La2MnAuN (space group P4/mmm) by optB88-vdW (remark: doubtful: it includes the strain energy of another functional's geometry) → formation enthalpy -0.86 eV atom⁻¹
Al₄Ge₂RhY (space group R-3m), (11-20) surface plane, 10.2 Å film by TASK → E_vac − E_F 3.85 eV